DFT results

Within rev-vdW-DF2, 2L α-In2Se3 (AbBcA/BaCcB, tetrahedral sides outward) (out-of-plane pressure of 2 GPa, stacking labeled bottom to top, anions in uppercase) (remark: not checked against measurements; a layer's own planes slip at some shifts, so it may keep its form only by symmetry; sensitive to the choice of valence shells) is found to have an interlayer spacing between the facing atomic planes of 2.646 Å.
a parallel bilayer of InSe in AbbA BccB stacking (under a vertical pressure of 2 GPa, sites lettered from the bottom, anions in capitals) was studied in r2SCAN+rVV10 (remark: not checked against measurements), where its interlayer spacing between the facing atomic planes equals 2.825 Å, its electrostatic potential step (vacuum above minus below) equals -5.3 mV, its interlayer shear mode of rigid layers equals 18.6 cm-1, its interlayer breathing mode of rigid layers equals 33.5 cm-1, its mean electrostatic potential at the upper layer's atoms minus the lower's equals -5.7 mV and its electron transfer from the lower layer to the upper equals 0.66 ×10¹² cm⁻².
Within rev-vdW-DF2, an anti-aligned SnS2 bilayer in the AbC AcB registry (out-of-plane pressure of 1 GPa, stacking labeled bottom to top, anions in uppercase) (remark: not checked against measurements; sensitive to the choice of valence shells) is found to have an interlayer spacing between the facing atomic planes of 2.775 Å.
Within rev-vdW-DF2, a Janus MoSSe monolayer (S-Mo-Se, Se facing up) on a single MoSe2 layer in AbA BcB registry (stacking sequence read from the bottom up, capital letters denote anions, lattice-matched by strain) (remark: not checked against measurements; sensitive to the choice of valence shells) is found to have an interlayer spacing between the facing atomic planes of 3.037 Å.
Within LDA, 3R-stacked bilayer WS2 (AbA BcB) (out-of-plane pressure of 0.5 GPa, stacking labeled bottom to top, anions in uppercase) (remark: not checked against measurements) is found to have an interlayer spacing between the facing atomic planes of 2.875 Å, an electrostatic potential step (vacuum above minus below) of -90.0 mV, an interlayer shear mode of rigid layers of 21.5 cm-1, an interlayer breathing mode of rigid layers of 32.9 cm-1, a splitting of the top two valence bands at K of 104 meV and a mean electrostatic potential at the upper layer's atoms minus the lower's of -88.2 mV.
a bilayer of GaSe-type In2SSe (S-In-In-Se from the bottom) on InSe in AbbA BccB stacking (stacking sequence read from the bottom up, capital letters denote anions, lattice-matched by strain) was studied in r2SCAN+rVV10 (remark: not checked against measurements), where its interlayer spacing between the facing atomic planes equals 3.052 Å, its electrostatic potential step (vacuum above minus below) equals 142.0 mV, its interlayer shear mode of rigid layers equals 13.8 cm-1, its interlayer breathing mode of rigid layers equals 23.7 cm-1 and its electron transfer from the lower layer to the upper equals 1.05 ×10¹² cm⁻².
Within rev-vdW-DF2, an antiparallel bilayer of SnSe2 on HfSe2 in AbC AcB stacking (sites lettered from the bottom, anions in capitals, strained to a common lattice) (remark: not checked against measurements; sensitive to the choice of valence shells) is found to have an interlayer spacing between the facing atomic planes of 3.036 Å.
a bilayer of MoSSe (S-Mo-Se from the bottom) on MoSSe (Se-Mo-S from the bottom) in AbA BaB stacking (stacking sequence read from the bottom up, capital letters denote anions) was studied in LDA (remark: not checked against measurements), where its interlayer spacing between the facing atomic planes equals 2.914 Å, its interlayer shear mode of rigid layers equals 20.8 cm-1 and its interlayer breathing mode of rigid layers equals 36.3 cm-1.
Within LDA, 3R-stacked bilayer MoSe2 (AbA BcB) (out-of-plane pressure of 0.5 GPa, stacking labeled bottom to top, anions in uppercase) (remark: not checked against measurements) is found to have an interlayer spacing between the facing atomic planes of 2.979 Å, an electrostatic potential step (vacuum above minus below) of -77.4 mV, an interlayer shear mode of rigid layers of 21.8 cm-1, an interlayer breathing mode of rigid layers of 33.6 cm-1, a splitting of the top two valence bands at K of 87 meV and a mean electrostatic potential at the upper layer's atoms minus the lower's of -72.9 mV.
Within LDA, 2L BN (parallel, Ab/Bc) (out-of-plane pressure of 1 GPa, stacking labeled bottom to top, anions in uppercase) (remark: not checked against measurements) is found to have an interlayer spacing between the facing atomic planes of 3.132 Å, an electrostatic potential step (vacuum above minus below) of 188.3 mV, an interlayer shear mode of rigid layers of 42.8 cm-1, an interlayer breathing mode of rigid layers of 99.0 cm-1 and a mean electrostatic potential at the upper layer's atoms minus the lower's of 183.1 mV.
an antiparallel bilayer of GaS on H-MoTe2 in AbA BaaB stacking (stacking sequence read from the bottom up, capital letters denote anions, lattice-matched by strain) was studied in rev-vdW-DF2 (remark: not checked against measurements; sensitive to the choice of valence shells), where its interlayer spacing between the facing atomic planes equals 3.318 Å.
Within r2SCAN+rVV10, bilayer ZrSe2 (parallel, AbC BcA stacking) (stacking sequence read from the bottom up, capital letters denote anions) is found to have an interlayer spacing between the facing atomic planes of 3.240 Å, an interlayer shear mode of rigid layers of 10.0 cm-1 and an interlayer breathing mode of rigid layers of 30.1 cm-1.